DFT results

Ti3Nb3C4 in P-3m1 (at 5 GPa) was studied in DFT (PBE), where its density of states within about 0.2 eV of the Fermi level equals 0.417 states/eV per atom.

Within EAM (force field), TiW in Cmmm (+1.2% uniaxial strain along [001]) is found to have a volume of 16.9 Å³ per atom.

GaAl2As3 in Imm2 (at 6 GPa) was studied in DFT-LDA, where its theoretical band gap equals 1.19 eV.

Within SevenNet-0 (machine-learned potential), HfNbCN in P4/mmm ((001) biaxial strain, ε = +1.5%) is found to have a volume of 11.9 Å³ per atom.

Within DFT (PBEsol), TlAlF4 in P4/mmm (-1.5% [001] uniaxial strain) is found to have a lowest optical phonon at the zone centre (negative if imaginary) of 21.40 cm⁻¹ and a mean electronic relative permittivity of 2.839.

O3-NaScO2 (+2.4% strain along [0001], no Poisson relaxation) was studied in DFT (PBE), where its mean distance to the nearest neighbour equals 2.239 Å, its shortest distance from O to its first shell of neighbours equals 2.155 Å and its longest distance from O to its first shell of neighbours equals 2.155 Å.

Zr2TaNbN4 in P-6m2 (+1.5% biaxial strain in the (11-20) plane, other dimensions held) was studied in PET-OMat-S (machine-learned potential), where its energy relative to the unstrained cell equals 10.13 meV/atom and its mean in-plane stress, positive in tension equals 9.075 GPa.

Na2O in Pn-3m was studied in WC, where its theoretical smallest direct gap equals 0.697 eV.